With r2SCAN, we obtain for the W-O pair (W on Ru's site and interstitial O) in elemental ruthenium (Ru) (space group P6₃/mmc) (96-site supercell, 3.14 Å apart, sharing 2 host neighbours, O beside 4 Ru) (remark: not checked against measurements; the interaction reaches far, so further shells and periodic images may matter) a binding energy (positive for attraction) of -0.076 eV.

With RPBE on rescaled r²SCAN geometries, we obtain for the H-S pair (interstitial H and S on Mo's site) in molybdenum (Mo) (space group Im3̄m) (108-site supercell, 2.18 Å apart, sharing no host neighbours, H beside 3 Mo) (remark: not checked against measurements) a binding energy (positive for attraction) of 0.458 eV.